First-principles data

We ran GFN1-xTB (tight binding) on InGa3AlP5 (space group R3m) (remark: without LO-TO splitting) and found that its maximum zone-center phonon frequency (no LO-TO splitting) is 396 cm⁻¹.